Compound; Symmetry; Case; Method; Remark; Result; measured
CuAuSn intermetallic; I4/mmm; -; OFR2; doubtful: it includes the strain energy of another functional's geometry; E_f -0.08 eV per atom; -
Co2Ga2Se5 (cobalt gallium selenide); P-3m1; at a pressure of 1.5 GPa; HSE06; -; "spin polarisation in the vicinity of the Fermi level 100 %; maximum site-projected spin moment 1.392 Bohr magnetons"; -
LiNaTa2S6 (lithium sodium tantalum sulfide); Amm2; -; LAK; doubtful: it includes the strain energy of another functional's geometry; E_f -1.16 eV per atom; -
ScTi2Cr3 intermetallic; P4/mmm; +2.4% equibiaxial strain in (001); SevenNet-l3i5 (machine-learned potential); -; mean atomic volume 15.3 Å^3/atom; -
Cu3Al intermetallic; P63/mmc; -0.75% equibiaxial strain in (10-10); EAM (force field); -; "ΔE vs. the undeformed cell 1.258 meV/atom; mean biaxial stress (tension positive) -2.327 GPa"; -
Pb2CuFeO3S; P4/nmm; -; PBEsol; -; "density of states N(E) averaged over approximately EF ± 0.4 eV 0.475 states/eV per atom; spin polarisation in the vicinity of the Fermi level -54.23 %; maximum site-projected spin moment 3.357 Bohr magnetons"; -
La4Ge2SSe; Cmmm; at a pressure of 2 GPa; PBEsol; -; mean atomic volume 26.8 Å^3/atom; -
Fe3PbTe2 (iron lead telluride); P63/mmc; -; rVV10; -; compression modulus 45 GPa; -
C2H6Hg; P21/c; -; rev-vdW-DF2; -; average electron effective mass 0.87 m0; -
Ni3P-type Ta3Ge; -; -1.5% equibiaxial strain in (001); PET-OMAD-S (machine-learned potential); -; mean atomic volume 16.7 Å^3/atom; -
GaCu2Ag intermetallic; P4/mmm; -; RPA@r2SCAN; doubtful: it includes the strain energy of another functional's geometry; E_f -0.02 eV per atom; -
rock salt CaO; -; -; QSGW; -; calculated Eg 7.54 eV; band gap 7.0 eV
UBiTe (uranium bismuth telluride); P4/nmm; -; rVV10; -; "density of states N(E) averaged over approximately EF ± 0.2 eV 1.314 states/eV per atom; spin polarisation in the vicinity of the Fermi level 83.01 %; maximum site-projected spin moment 2.600 Bohr magnetons"; -
Al4BSb5; I-4m2; -; PBEsol; -; mean atomic volume 26.9 Å^3/atom; -
Mg4Mo2N; I4/mmm; -; PET-OMat-S (machine-learned potential); -; lowest optical phonon frequency at Γ (imaginary shown as negative) -112.4 cm⁻¹; -
H5AsCl2; Imm2; -; PBEsol+D3; -; mean atomic volume 17.4 Å^3/atom; -
LaLuCu2O4 (lanthanum lutetium copper oxide); P-3m1; -; DSH; -; calculated Eg 4.84 eV; -
Eu2MnH6 (europium manganese hydride); P-3m1; -; MACE-MPA-0 (machine-learned potential); without LO-TO splitting; highest phonon wavenumber at q = 0 (without LO–TO splitting) 1321 cm⁻¹; -
HfZrAl intermetallic; P63/mmc; -; r²SCAN; -; E_f -0.35 eV per atom; -
Mn6CN2; P-31m; at a pressure of 15 GPa; HSE06; doubtful; mean atomic volume 10.2 Å^3/atom; -
Tl3GaAlSb5; Imm2; +0.8% biaxial strain in the (010) plane; PBEsol; -; mean atomic volume 33.7 Å^3/atom; -
La2Co3RuGe4 (lanthanum cobalt ruthenium germanide); P-4m2; -; PBEsol; -; mean atomic volume 17.1 Å^3/atom; -
ZrTiSe3Te; Cm; -; r2SCAN+rVV10; -; average distance from the Zr site to its 6 nearest neighbors 2.712 Å; -
phenacite-type Ge3N4; -; under +3.6% shear between [1-100] and [11-20]; PBEsol+D3(BJ); -; average electron effective mass 0.27 m0; -
AlGa3Se4Te2; Cm; -; PBEsol; -; mean atomic volume 26.9 Å^3/atom; -
PbCuSeF; P4/nmm; -; LDA; -; E_f -1.09 eV per atom; -
Gd3S2F4; I4/mmm; -3% uniaxial strain along [001]; HSE06; -; "density of states N(E) averaged over approximately EF ± 0.2 eV 0.182 states/eV per atom; spin polarisation in the vicinity of the Fermi level 58.59 %; maximum site-projected spin moment 7.024 Bohr magnetons; ΔE vs. the undeformed cell 5.664 meV/atom; tension-positive uniaxial stress -3.726 GPa"; -
V3Co2Ga3; P-62m; -; r²SCAN; -; E_f -0.18 eV per atom; -
Na2Ta2Se3S; P3m1; +2% equibiaxial strain in (0001); PBEsol; -; mean atomic volume 19.7 Å^3/atom; -
Ti3Ta2N4 (titanium tantalum nitride); C2/m; at a pressure of 4 GPa; TM; -; mean atomic volume 10.7 Å^3/atom; -
Sr3Y2MoO9 (strontium yttrium molybdenum oxide); P-3m1; lattice fixed to that of Ba3Y2MoO9; r2SCAN-L; -; calculated minimum direct energy gap 2.126 eV; -
Ga2O2ClBr; Pmm2; -; rev-vdW-DF2; -; E_f -1.60 eV per atom; -